{"formula": "ScPtAuCu", "sg": "Pmmm", "xc": "PBEsol+SOC", "average DOS within approximately ±0.2 eV of the Fermi level [states/eV per atom]": 0.646}